Computed values

vdW-DF2 run on ZnO (Pbca) finished: theoretical band gap = 0.88 eV; vs expt.: ZnO (P63mc): band gap = 3.2 eV (300 K)
PBEsol run on Sb3Te4 (Cmmm) finished: theoretical band gap = 0.00 eV
HSE06 run on Ca2ScOsO6 (P21/c) (remark: not the ground state) finished: theoretical band gap = 1.81 eV
mBEEF run on Mg4ZrAg5(110) surface (P4/mmm), 6.8 Å film finished: theoretical band gap = 0.00 eV